{"formula": "AuCdPb8", "sg": "C222", "case": "on the lattice of AuCdIn8", "xc": "r²SCAN", "remark": "doubtful", "D(E) averaged from about 0.2 eV below to about 0.2 eV above E_F [states/eV per atom]": 0.299}
{"formula": "tetragonal Hf₂ZrTi₂N₅", "sg": "I4/mmm", "case": "ε_biax = -1.5% in the (001) plane", "xc": "GGA-PBEsol", "D(E) averaged from about 0.2 eV below to about 0.2 eV above E_F [states/eV per atom]": 0.370, "strain-induced change in total energy [meV/atom]": 11.12, "half-trace of the in-plane stress tensor (compression negative) [GPa]": -11.41}
{"formula": "TaMo5", "sg": "P2/m", "case": "+1.5% uniaxial strain along [010]", "xc": "LDA", "D(E) averaged from about 0.2 eV below to about 0.2 eV above E_F [states/eV per atom]": 0.511, "strain-induced change in total energy [meV/atom]": 2.889, "uniaxial stress (+ tensile, − compressive) [GPa]": 4.188}
{"formula": "rhombohedral Cs₂Ba₃Sr₃", "sg": "R3m", "xc": "r²SCAN", "D(E) averaged from about 0.2 eV below to about 0.2 eV above E_F [states/eV per atom]": 1.651}
{"formula": "W2Ti2Si3Ge", "sg": "Pmm2", "case": "-2% biaxial strain in the (010) plane", "xc": "revPBE", "D(E) averaged from about 0.2 eV below to about 0.2 eV above E_F [states/eV per atom]": 0.380, "strain-induced change in total energy [meV/atom]": 10.08, "half-trace of the in-plane stress tensor (compression negative) [GPa]": -5.670}
{"formula": "trigonal ZrSnSe₄", "sg": "P-3m1", "case": "cell parameters taken from VSnSe₄", "xc": "GGA-PBE", "D(E) averaged from about 0.2 eV below to about 0.2 eV above E_F [states/eV per atom]": 0.149}
{"formula": "SnNiPF", "sg": "P4/mmm", "xc": "GGA-PBEsol", "D(E) averaged from about 0.2 eV below to about 0.2 eV above E_F [states/eV per atom]": 1.090, "mean Fermi velocity ⟨v_F⟩ [10⁵ m/s]": 2.298, "spin polarization around the Fermi energy [%]": -79.37, "largest single-site spin moment (m_max) [μB]": 0.691}
{"formula": "trigonal PdAgCuIn", "sg": "P3m1", "xc": "GGA-PBE", "D(E) averaged from about 0.2 eV below to about 0.2 eV above E_F [states/eV per atom]": 0.343, "mean Fermi velocity ⟨v_F⟩ [10⁵ m/s]": 8.323}
{"formula": "Ag3Cu3Sn2", "sg": "Pmm2", "xc": "PBE+D3", "D(E) averaged from about 0.2 eV below to about 0.2 eV above E_F [states/eV per atom]": 0.268}
{"formula": "beta-elemental tin", "xc": "GGA-PBE", "D(E) averaged from about 0.2 eV below to about 0.2 eV above E_F [states/eV per atom]": 0.482, "mean Fermi velocity ⟨v_F⟩ [10⁵ m/s]": 12.67}
{"formula": "TaWS₂Te₂", "case": "two-dimensional (2D) nanosheet", "xc": "r²SCAN", "D(E) averaged from about 0.2 eV below to about 0.2 eV above E_F [states/eV per atom]": 0.522}
{"formula": "C40 NbSi2", "sg": "P6422", "xc": "GGA-PBE", "D(E) averaged from about 0.2 eV below to about 0.2 eV above E_F [states/eV per atom]": 0.395}
{"formula": "Zr3Ti3Hg2", "sg": "R32", "case": "+2% biaxial strain in the (10-10) plane, other dimensions held", "xc": "rSCAN", "D(E) averaged from about 0.2 eV below to about 0.2 eV above E_F [states/eV per atom]": 0.725}
{"formula": "hexagonal Cd₂Bi", "sg": "P6₃/mmc", "case": "at p = 6 GPa", "xc": "GGA-PBEsol", "remark": "doubtful", "D(E) averaged from about 0.2 eV below to about 0.2 eV above E_F [states/eV per atom]": 0.446}
{"formula": "tetragonal TiRuNiSi₂", "sg": "I-4m2", "xc": "GGA-PBE", "D(E) averaged from about 0.2 eV below to about 0.2 eV above E_F [states/eV per atom]": 0.605, "direction-averaged Drude plasma frequency [eV]": 4.166, "unscreened plasma energy in the basal plane [eV]": 3.613, "free-carrier plasma energy in the c direction [eV]": 5.095, "ρ_0λ averaged over transport directions [10⁻¹⁶ Ω m²]": 11.58, "ρ_0λ within the basal plane [10⁻¹⁶ Ω m²]": 14.60}
{"formula": "rhombohedral Fe₃TeO₆", "sg": "R3", "case": "uniaxial strain ∥ [0001]: -0.75%", "xc": "GGA-PBE", "D(E) averaged from about 0.2 eV below to about 0.2 eV above E_F [states/eV per atom]": 0.719, "spin polarization around the Fermi energy [%]": -34.83, "largest single-site spin moment (m_max) [μB]": 3.657, "strain-induced change in total energy [meV/atom]": 0.126, "uniaxial stress (+ tensile, − compressive) [GPa]": -0.720}
{"formula": "trigonal SnWSeTe₃", "sg": "P3m1", "case": "at p = 1 GPa", "xc": "LDA", "D(E) averaged from about 0.2 eV below to about 0.2 eV above E_F [states/eV per atom]": 0.383}
{"formula": "orthorhombic AgSb₂Au", "sg": "Cmmm", "xc": "SCAN", "D(E) averaged from about 0.2 eV below to about 0.2 eV above E_F [states/eV per atom]": 0.371, "mean Fermi velocity ⟨v_F⟩ [10⁵ m/s]": 12.59}
{"formula": "tetragonal LaPd₂Ge₂", "sg": "I4/mmm", "case": "uniaxial strain ∥ [001]: -4.5%", "xc": "revTPSS", "D(E) averaged from about 0.2 eV below to about 0.2 eV above E_F [states/eV per atom]": 0.480}
{"formula": "monoclinic NbWGe₂Si₂", "sg": "Cm", "case": "ε_biax = +1% in the (001) plane", "xc": "PBE+SOC", "D(E) averaged from about 0.2 eV below to about 0.2 eV above E_F [states/eV per atom]": 0.268}
{"formula": "B1 zirconium(III) nitride", "case": "uniaxial strain ∥ [001]: +0.75%", "xc": "optB88-vdW", "D(E) averaged from about 0.2 eV below to about 0.2 eV above E_F [states/eV per atom]": 0.341, "mean Fermi velocity ⟨v_F⟩ [10⁵ m/s]": 10.01, "strain-induced change in total energy [meV/atom]": 1.123, "uniaxial stress (+ tensile, − compressive) [GPa]": 3.584}
{"formula": "VC", "sg": "P-6m2", "case": "+2% biaxial strain in the (0001) plane, other dimensions held", "xc": "r²SCAN", "D(E) averaged from about 0.2 eV below to about 0.2 eV above E_F [states/eV per atom]": 0.353, "mean Fermi velocity ⟨v_F⟩ [10⁵ m/s]": 3.561, "spin polarization around the Fermi energy [%]": 15.13, "largest single-site spin moment (m_max) [μB]": 0.820, "strain-induced change in total energy [meV/atom]": 14.34, "half-trace of the in-plane stress tensor (compression negative) [GPa]": 11.94}
{"formula": "rhombohedral GeCSi₆", "sg": "R3", "case": "ε_biax = -2% in the (0001) plane", "xc": "GGA-PBEsol", "D(E) averaged from about 0.2 eV below to about 0.2 eV above E_F [states/eV per atom]": 0.151}
{"formula": "LiAg2Cd", "sg": "Fm-3m", "case": "on the lattice of ScAg2Cd", "xc": "GGA-PBEsol", "D(E) averaged from about 0.2 eV below to about 0.2 eV above E_F [states/eV per atom]": 0.324, "mean Fermi velocity ⟨v_F⟩ [10⁵ m/s]": 11.21}
{"formula": "tetragonal Cu₂CdSnO₄", "sg": "P4mm", "xc": "LDA+U", "D(E) averaged from about 0.2 eV below to about 0.2 eV above E_F [states/eV per atom]": 0.297, "largest single-site spin moment (m_max) [μB]": 0.000}
{"formula": "tetragonal BaPd₂Sb₂", "sg": "P4/mmm", "case": "ε_biax = -2% in the (001) plane", "xc": "LDA", "D(E) averaged from about 0.2 eV below to about 0.2 eV above E_F [states/eV per atom]": 0.528}
{"formula": "HfSiTe (hafnium silicon telluride)", "case": "two-dimensional (2D) nanosheet", "xc": "LDA", "remark": "doubtful", "D(E) averaged from about 0.2 eV below to about 0.2 eV above E_F [states/eV per atom]": 0.312}
{"formula": "hcp elemental cadmium", "sg": "P6₃/mmc", "case": "at p = 4.5 GPa", "xc": "LDA", "remark": "doubtful: the cell may not be fully relaxed", "D(E) averaged from about 0.2 eV below to about 0.2 eV above E_F [states/eV per atom]": 0.303, "mean Fermi velocity ⟨v_F⟩ [10⁵ m/s]": 11.39}
{"formula": "orthorhombic Zr₃BiN", "sg": "Cmcm", "xc": "revTPSS", "D(E) averaged from about 0.2 eV below to about 0.2 eV above E_F [states/eV per atom]": 0.600}
{"formula": "CoCdSb2S2", "sg": "Pm", "xc": "GGA-PBEsol", "D(E) averaged from about 0.2 eV below to about 0.2 eV above E_F [states/eV per atom]": 0.246}
{"formula": "TiZr2Se6", "sg": "Immm", "xc": "r²SCAN", "D(E) averaged from about 0.2 eV below to about 0.2 eV above E_F [states/eV per atom]": 0.377, "spin polarization around the Fermi energy [%]": 57.78, "largest single-site spin moment (m_max) [μB]": 0.739}
{"formula": "tetragonal LaIrGe₃", "sg": "I4mm", "case": "at p = 6 GPa", "xc": "GGA-PBE", "D(E) averaged from about 0.2 eV below to about 0.2 eV above E_F [states/eV per atom]": 0.311}